First-principles data

a 3-atom Fe cluster on bare Si(100), with buckled dimers (p(2×2)), lowest form found, unreacted with the surface by r2SCAN+rVV10 (remark: this method missed its lab check; an atom lies within the surface; may include a change of the surface itself; includes the cost of raising sunken adatoms to the surface; the intact adatom is only metastable; rests on an intact structure that is metastable against reacting with the surface; the flat form isn't level) => cluster binding energy per atom vs. separated adatoms on the surface (positive = bound) 0.21 eV